DFT results

| Formula | Symmetry | Case | Theory | Remark | Result |
|---|---|---|---|---|---|
| InGaBN3 | Imm2 | - | r2SCAN | - | volume 11 Å³ per atom |
| CdPd | P-6m2 | - | PBEsol | - | resistivity at 300 K 5 μΩ cm |
| cubic BN | - | - | RPBE | - | hole mass (harmonic mean over directions) 0.522 m_e |
| trigonal Hf2CP | P-3m1, #164 | - | PBEsol | without LO-TO splitting | top optical phonon 538 cm⁻¹ |
| rhombohedral Re2W3 | R-3m, #166 | - | SevenNet-l3i5 (machine-learned potential) | - | volume 16 Å³ per atom |
| trigonal VMoC2 | P-3m1, #164 | - | PET-OMat-S (machine-learned potential) | - | energy of formation -0.2 eV per atom |
| trigonal Al2LaGe2 | P-3m1, #164 | +1% strain applied along the [0001] axis | PBEsol | - | mean transverse strain -0.370 % |
| perovskite MgKF3 | Pm-3m, #221 | pressure: 3 GPa | HSE06@PBE | - | computed band gap 9.8 eV |